| Formula | Space group | System | Method | Result |
|---|---|---|---|---|
| Se8Sn3Zr | R-3m | same cell size and shape as ZrSn3S8 | PBEsol | electronic DOS in a window of about ±0.4 eV centered on the Fermi energy 0.282 states/eV per atom |
| AlCoNi6 | P4/mmm | - | MACE-MPA-0 (machine-learned potential) | atomic volume 11 Å³ per atom |